DFT results

HfSn$_{2}$S$_{4}$Se$_{2}$ in C2/m / optB86b-vdW (remark: doubtful: it includes the strain energy of another functional's geometry) / formation energy from the elements -0.80 eV per atom
CaIrGaAl in R3m / r²SCAN+SOC / density of states N(E) averaged over approximately E$_{F}$ ± 0.4 eV 0.385 states/eV per atom